Calculated properties

We ran HSE06 ΔSCF on r²SCAN geometries on an O atom (neighbours In at 2.06 Å (which has 6 O), In at 2.06 Å (6 O), In at 2.13 Å (6 O); 3.76 Å from the defect) at interstitial H (charge -1; as H on metal; nearest metals Ga at 1.5 Å, In at 2.3 Å, Ga at 3.4 Å, Ga at 3.7 Å and Zn at 3.8 Å) in amorphous oxide with a metal composition of In:Ga:Zn = 3:2:1 (remark: not checked against measurements; a learned potential made the glass; usually not the lowest form at this charge; includes a lasting rearrangement of the glass; without the cell's charged background, about 0.2 eV higher per unit of positive charge) and found that its O 1s core-level shift (CLS) from the mean O binding energy in the pristine film is -0.90 eV.
When interstitial carbon near the interface between amorphous HfO2 and the underlying amorphous InGaZn4O7 (on the amorphous HfO2 side of interface 2 at 0.4 Å, 3 O neighbours in the +4 state and 2 O + 1 Zn in the +2 state) is calculated with hybrid DFT (HSE06) (remark: one site in one model; not converged with the cell's size; its depth differs with its charge; this method missed its lab check), the effective Hubbard correlation energy U of the defect at charge +3 is -2.09 eV.
We ran PBEsol on HSE06 geometries on Be on B's site next to C on N's site in h-BN in P63/mmc (at the measured lattice, charge 0, spin 1, about C2v symmetry, nucleus: N with 3 B at 1.44 to 1.46 Å, 2.4 Å from the atom with the most spin, mean of 2 alike) (remark: the ground state is unsure) and found that its isotropic ¹⁴N hfcc is 5.93 MHz, its dipolar hyperfine coupling T of ¹⁴N (A∥ = A_iso + 2T) is -1.25 MHz, its quadrupolar coupling constant CQ for nitrogen-14 is 0.07 MHz and its Voronoi spin population of the atom is 0.082 electrons.
We ran RPBE on an isolated Co adatom at the A-type step (square microfacet) of Re(0001) (remark: the same calculation in r2SCAN+rVV10 missed its lab check on metal adatoms; functionals disagree on its spin) and found that its E_ads at the step foot (vs. free atom, negative = bound) is -4.642 eV.
We ran hybrid DFT (HSE06) on N on O's site with added H near the interface of amorphous HfO2 on amorphous In3GaZn2O8 (2.6 Å into the amorphous In3GaZn2O8 from interface 1) (remark: one site in one model; shallow levels aren't counted; the passivant doesn't stay bonded at the defect; a nearby site is lower; a lower state of another sort isn't counted; includes a wider rearrangement of the stack; a more oxidized form may be more stable) and found that its stable charge state q at EF = EV (amorphous In3GaZn2O8) is 6 e and its thermodynamically stable charge state for EF at the a-In3GaZn2O8 CBM is 0.00 e.
We ran PBEsol ΔSCF on r²SCAN+rVV10 geometries on an O atom (bonded to C and Si, and to Hf of the surface) of intact adsorbed SiMe3(OMe) on fluorinated (-111) surface of monoclinic HfO2 with 18.3 F atoms per nm² (0.76 nm⁻² coverage) (remark: its lab check passed, but had no case like this; the surface is metastable, as it has a lower form; a bond of the surface opens) and found that its O 1s BE (vs. E_vac of the adsorbate-free surface, one-point calibration to experiment) is 540.12 eV and its O 1s core-level shift with respect to the substrate line is 2.28 eV.
We ran LAK on r²SCAN geometries on an In atom (bonded to 5 O at 2.05 to 2.27 Å) in amorphous In-Zn oxide (In:Zn = 2:1) (defect-free, quenched sample 3) (remark: such values missed their lab check, which had only other elements; a learned potential made the glass) and found that its C_Q (e²qQ/h) of ¹¹⁵In is -209 MHz.
We ran PBE0-D3(BJ) on r²SCAN+rVV10 geometries on the reaction Si-H + NH3 → Si-NH2 + H2 of one molecule with one Si-H bond in amorphous hydrogenated silicon with 10 at.% hydrogen content (simulated as H12Si108) (at one representative 1.5 Å bond, attacked Si with bond lengths Si–H 1.50 Å and Si–Si 2.35, 2.36 and 2.36 Å, leaving H bonded to 1 Si) (remark: a learned potential made the glass; the highest of 2 saddles) and found that its calculated HOMO–LUMO gap of the transition-state cell at Γ is 2.42 eV.
When Al substituting for Ru at the coincidence interface of RuAl(110) with O-terminated α-quartz SiO2(0001) (most stable site, one antisite atom per 1.26 nm², matched at 10:6 surface cells, rotated by 0°, SiO2 strained by 1.1% and -1%) is calculated with DFT (r2SCAN) (remark: an idealized interface, with no sites tried inside the SiO2; the partner has distorted; the host has moments that may be an artifact; the interface was relaxed in a higher electronic state), the shortest Al-O bond length at the antisite atom is 1.72 Å, the Al antisite Bader charge is 1.97 e and the Voronoi volume of the Al antisite is 14.0 Å³.
When the N_O-Ga_Al complex in theta-aluminium oxide (charge 0, spin 1/2, on the Al site with 4 O at a mean 1.77 Å and the O site with 3 Al at a mean 1.79 Å, about C1 symmetry, nucleus: O with 3 Al at 1.75 to 1.88 Å, 2.72 Å from the atom with the most spin) is calculated with r²SCAN on HSE06 geometries, the ¹⁷O NQCC is 2.79 MHz and the Voronoi spin population of the atom is 0.016 electrons.
We ran r²SCAN+rVV10//rev-vdW-DF2 on the dissociation of adsorbed SiI2OCH(CH3)2 into adsorbed SiIOCH(CH3)2 and I on Si/Ti-terminated C54 TiSi2(131) (a < b < c setting) (remark: not checked against measurements) and found that its ΔE of reaction with adsorbates at infinite separation is -1.31 eV.
When the gas-phase dissociative electron attachment e⁻ + AlMe2(OPh) → AlMe2⁻ + OPh is calculated with CCSD(T)//ωB97X-D3(BJ) (remark: not checked against measurements), the thermochemical threshold Eth(0 K) is 3.49 eV.
When a freestanding ZrO2 membrane with (111) faces and 5 cation layers, derived from the cubic Fm-3m polymorph (substitutional NH on O sites, 2 per side per 45 Å² cell) is calculated with r²SCAN+rVV10 (remark: not checked against measurements; the film left that phase as it relaxed, and what it became depends on the search), the excess stress per surface in the direction of the 7.18 Å cell edge (positive values tensile) is 3.25 N/m, the excess in-plane normal force per unit width per face perpendicular to the 7.18 Å cell edge (positive in tension) is 4.07 N/m and the excess shear stress per face along the 7.18 Å cell edge (absolute value) is 0.72 N/m.
When the band of the O-H stretch of hydrogen-bonded OH bonded to Si (2 modes per cell) at the reacting site after the step O-MoCl4* + N2H4 → O-MoCl3(NHNH2)* + HCl (earlier: MoCl5 binds at O-H and loses Cl as HCl) on α-cristobalite SiO2(101) surface with 4.9 single silanol groups per nm² (1.6 nm² surface cell) is calculated with DFT (PBEsol) (remark: not checked against measurements; the product may have lower forms), the out-of-plane IR intensity per cell is 360 km/mol.
When atomic H adsorbed on Si-terminated TaSi2(10-12) precovered with 7.9 CH3 per nm² (1.53 nm² cell) is calculated with rev-vdW-DF2 (remark: the surface itself rearranges; the layer has a lower arrangement that the search missed), the sum of net atomic Bader charges over the adsorbate is -0.59 e, the work function change upon adsorption, ΔΦ is -0.15 eV and the harmonic ν_max of the adsorbate is 1459 1/cm.
We ran ωB97M-V//ωB97X-D3(BJ) on gaseous V(NHMe)4 (name: tetrakis(methylamido)vanadium) and found that its V 3d character of the excess-electron orbital in the relaxed anion is 65 %, its N 2p character of the excess-electron orbital in the relaxed anion is 28 % and its excess-electron orbital RMS radius (optimised anion) is 1.6 Å.
When aniline adsorbed on 4H-SiC(000-1), with one H on each top C atom (intact molecule, surface coverage 1.02 nm^-2) is calculated with RPBE-D3//r²SCAN+rVV10 (remark: not checked against measurements), the adsorption energy E_ads (negative = exothermic) is -0.55 eV.
We ran DFT (r2SCAN) on an O atom (bonded to 3 In; to 4 In without the defect; 2.88 Å from the defect) at an O vacancy holding two H (charge 0; as two H on metals; the missing O was bonded to 2 In and 1 Zn; nearest metals Zn at 2.0 Å, In at 2.2 Å, In at 2.5 Å, Zn at 2.7 Å and In at 3.5 Å) in amorphous ternary oxide containing indium and zinc in a mole ratio of 5 to 1 (remark: not checked against measurements; a learned potential made the glass; includes a lasting rearrangement of the glass; with the core hole its sign may differ) and found that its initial-state ΔBE(O 1s) vs. the O mean in the defect-free film is -0.37 eV and its initial-state ΔBE(O 1s) vs. the same atom without the defect is -0.11 eV.
When AlH3(N(CH3)3) adsorbed on Al/Ir-terminated IrAl(110) precovered with 2.9 CH2CHCH2 per nm² (1.02 nm² cell) is calculated with rev-vdW-DF2 (remark: this method missed its lab check on clean surfaces; a bond is so stretched that an adsorbate may be little more than its pieces; it may split as it lands), the change in adsorbate binding energy from the clean surface (positive = weakened, negative = strengthened) is 0.73 eV.
We ran r²SCAN + one-dimensional multiphonon theory with HSE06 coupling on the v_N-Si_Al complex in wurtzite aluminium nitride (total magnetization (μB): 0 for q = 0, 1 for q = -1) (remark: other routes probably dominate; such values missed their lab check badly, and real capture can be far faster) and found that its direct nonradiative multiphonon electron capture cross section at T = 300 K, initial charge state 0 is 3.6e-17 cm².
When the Cl_O defect in a-In-Ga-Zn-O with a cation ratio of In:Ga:Zn = 2:1:2 (host O site with Ga/Zn/Zn/In neighbours originally at 1.94/1.98/1.99/2.22 Å) is calculated with DFT (r2SCAN) (remark: a learned potential made the glass; not checked against measurements; one site in one model), the Fermi level, counted upwards from the conduction band minimum, at which the ion takes two electrons and parts into a neutral O vacancy and a distant ion (charge +1) is 1.03 eV.
We ran r²SCAN+rVV10 on isolated W_ad on Ag(111) (biaxial tension, ε = 1.5%) and found that its adatom–Ag bond length (shortest) at the most stable site is 2.75 Å, its vertical adatom height in the most favourable adsorption site, referenced to the clean surface's outermost atom is 2.09 Å, its Bader charge q in the most favorable site is 0.24 e, its absolute Hirshfeld spin moment of the adatom at its most stable site is 4.36 Bohr magnetons and its energy of the hcp hollow relative to the fcc hollow is 0.016 eV.
When Si on La's site next to a vacancy of O in hexagonal La2O3 in P-3m1 (charge +2, at a 6-fold site of O, C1 but nearly Cs symmetry) is calculated with RPBE at r²SCAN's lattice, the average Si–O bond length over 4 bonds to the defect Si is 1.674 Å.
When the reaction Si2H5* + H* → SiH2* + SiH4(g) (elimination from an adsorbed fragment; the group's SiH3 leaves with the other site's H) at two bonded surface atoms (Ge-Si2H5 and Ge-H) on otherwise H-terminated Ge(110) (1.36 nm² supercell) is calculated with RPBE//r²SCAN+rVV10 (remark: not checked against measurements; other bonds change too), the Eb,rev referenced to the adsorbed products is 0.94 eV.
We ran harmonic transition-state theory on RPBE//rev-vdW-DF2 on the reaction cyclo[C(CH3)(SiI3)CHCHCHCH]* → cyclo[C(CH3)(SiI2)CHCHCHCH]* + I* on Si-terminated ZrSi2(021) (axes c < a < b) (remark: the reactant is unbound in this method, so this means little) and found that its lg(k_fwd/s⁻¹) at 200 °C is 8.8, its lg(k_fwd/s⁻¹) at 300 °C is 9.5 and its lg(k_fwd/s⁻¹) at 400 °C is 10.0.
When a Zn atom (bonded to 3 O; to 4 O without the defect; 2.47 Å from the defect) at an O vacancy holding one H (charge +1; as H on metal; the missing O was bonded to 1 Ga and 3 Zn; nearest metals Zn at 1.7 Å, Zn at 2.3 Å, Zn at 2.5 Å, Zn at 2.6 Å and Ga at 3.3 Å) in amorphous ternary oxide containing gallium and zinc in a mole ratio of 1 to 2 is calculated with HSE06 on r²SCAN geometries (remark: such values missed their lab check; a learned potential made the glass; includes a lasting rearrangement of the glass), the ⁶⁷Zn quadrupolar coupling constant C_Q is 48.9 MHz.
When an ordered monolayer of the sulfonic acid C8H18O3S (R-SO3H → RSO3* + ½ H2, R = octyl) on bare Rh(111) (4.6 molecules per nm², 2 per cell) is calculated with optB88-vdW on rev-vdW-DF2 geometries (remark: not checked against measurements), the average reaction energy per adsorbate (uncoated surface and gas as reference, negative = favourable) is -2.13 eV.
When the sublimation Ga2(C4H7O3)2(Me)4(s) → Ga2(C4H7O3)2(Me)4(g) (C4H7O3 has SMILES COC(=O)C(C)[O-]) (molecular crystal, space group P21, 2 formula units per primitive cell) is calculated with rev-vdW-DF2 (remark: this method missed its lab check on differences between like compounds; this functional's sublimation energies depend on the pseudopotentials), the static sublimation energy without vibrational contributions is 118.8 kJ/mol, the enthalpy of sublimation at 298 K is 114.1 kJ/mol, the energy required to separate the crystal into isolated molecules frozen at their crystal geometry is 126.8 kJ/mol and the energy change on relaxing an isolated molecule from its crystal geometry is -7.9 kJ/mol.
When a Ga atom (bonded to 5 O; to 4 O without the defect; 2.43 Å from the defect) at an O vacancy holding two H (charge +2; as one H on metal and a hydroxyl; the missing O was bonded to 2 Ga and 1 Zn; nearest metals Ga at 1.5 Å, Zn at 2.4 Å, Ga at 2.5 Å, Zn at 3.1 Å and Zn at 3.3 Å) in amorphous ternary oxide containing gallium and zinc in a mole ratio of 1 to 1 is calculated with HSE06 on r²SCAN geometries (remark: such values missed their lab check; a learned potential made the glass), the C_Q (e²qQ/h) of ⁷¹Ga is -28.2 MHz.
We ran r²SCAN on HSE06 geometries on the W_Hf-Sc_Hf complex in hafnium zirconate (HfZrO4) in Pc (polar orthorhombic phase, Hf and Zr in alternate (001) planes, charge 0, spin 1/2, about C1 symmetry, nucleus: O with 1 W at 1.96 Å, 2 Zr at 2.13 to 2.23 Å and 1 Sc at 2.49 Å, 1.96 Å from the atom with the most spin) (remark: in a test radical the isotropic part was over 25% off the all-electron value) and found that its a_iso(¹⁷O) is -0.47 MHz and its A_dip(¹⁷O) (A∥ = A_iso + 2A_dip) is -4.00 MHz.
When a Re_Ga center in cubic GaAl3P4 in P-43m (alloy with an ordered atomic arrangement) is calculated with hybrid DFT (HSE06) (remark: spin-orbit coupling matters here, and is left out; less sure for a partly filled d or f shell), the trap level Et − Ev (1+/0) is 0.86 eV, the donor ionization energy (1+/0) is 1.44 eV, the acceptor ionization energy (0/1-) is 2.13 eV and the trap depth Ec − Et (0/1-) is 0.18 eV.
We ran LAK on r²SCAN geometries on an O atom (bonded to 3 Ga; 2.71 Å from the defect) at an O vacancy holding one H (charge +1; as H on metal; the missing O was bonded to 2 Ga and 1 Zn; nearest metals Ga at 2.1 Å, Zn at 2.4 Å, Ga at 2.5 Å, Ga at 2.6 Å and Zn at 3.2 Å) in amorphous ternary oxide containing gallium and zinc in a mole ratio of 2 to 1 (remark: such values missed their lab check; a learned potential made the glass) and found that its ¹⁷O QCC (C_Q) is 4.98 MHz.